DFT results

Formula & Symmetry & System & Theory & Density of states within about 0.4 eV of the Fermi level [states/eV per atom] \\
\hline
Mg5Si3 & Fmmm & Ge substituting for Si (5-fold site), 1 in 12 & HISS & 0.216 \\